| Compound | Space group | System | Theory | Result |
|---|---|---|---|---|
| Li2 N2 Ti1 | P-3m1 | - | r2SCAN meta-GGA | electronic contribution to the dielectric constant from r2SCAN 8.83 |
| Ca2 O5 U1 | C2/c | - | DD-RSH-CAM with spin-orbit coupling | theoretical smallest vertical gap relative to the band gap Eg, both from DD-RSH-CAM 0.03 eV |
| Al2 Be1 N4 Si1 | Pmn21 | - | r2SCAN meta-GGA | incompressibility 218 GPa |
| Li1 N5 Ti4 | C2/m | - | r2SCAN meta-GGA | incompressibility 253 GPa |
| ScAsTe | Pnma | - | HSE06 hybrid DFT | κph at 300 K along the most thermally conductive direction, from the BTE at the HSE06 level 6.47 W/(m·K) |
| K1 P5 | Pnma | - | r2SCAN meta-GGA | average volume per atom 23 Å3/atom |
| ilmenite ZnSnO3 | - | - | r2SCAN meta-GGA | high-frequency dielectric constant ε∞ 4.25; minimum optical phonon frequency at q = 0 118 cm-1; top of the phonon spectrum at Γ with the LO–TO correction applied 649 cm-1; average polar-mode frequency ⟨ω⟩ 228 cm-1 |
| Cr3GaC2 | P63/mmc | (20-21) surface | r2SCAN meta-GGA | surface energy γ 1.7 J m-2 |
| Hg2GeSiP4 | I-4 | - | r2SCAN+rVV10 | formation energy from the elements -0.1 eV per atom |
| Ce3 I3 Ir1 | I4132 | - | r2SCAN meta-GGA | formation energy from the elements -1.4 eV per atom |
| GaAl2N3 | Cm | - | HSE06 hybrid DFT | κ_lat (a axis, 300 K, HSE06 BTE) 110.36 W/(m·K); BTE-calculated LTC along the b axis at 300 K using HSE06 155.00 W/(m·K); HSE06 lattice thermal conductivity κ_lat in the c direction at 300 K from the phonon Boltzmann equation 116.25 W/(m·K); phonon MFP at 50% of cumulative κL at 300 K from the HSE06 Boltzmann transport equation 616.4 nm; Tr(κL)/3 of the isotope-pure crystal at 300 K from the phonon Boltzmann equation with HSE06 134.58 W/(m·K); relative weight of the four-phonon channel in the scattering of phonons that carry heat, from HSE06-based Boltzmann transport at 300 K 1.9 % |
| Pb2 Pt3 Te2 | R-3m | - | r2SCAN meta-GGA | crystal density 12.44 g/cm³; energy above the convex hull of competing phases 108 meV atom⁻¹; cohesive energy Ec 4.16 eV per atom; DOS at EF 0.42 per eV per atom |